Formula & Symmetry & System & Theory & Remark & Isotropic ¹¹¹Cd hyperfine coupling a [MHz] & Axial ¹¹¹Cd hyperfine coupling b (A∥ = a + 2b) [MHz] \\
\hline
wurtzite gallium nitride & P6$_{3}$mc & cadmium-on-gallium substitution next to a boron-on-gallium substitution, charge 0, spin 1/2, about C1 symmetry, nucleus: Cd with 4 N at 2.14 to 2.35 Å, part of the defect, 2.35 Å from the atom with the most spin & r2SCAN on HSE06 geometries & the isotropic part lacks core polarization & 324 & -34.1 \\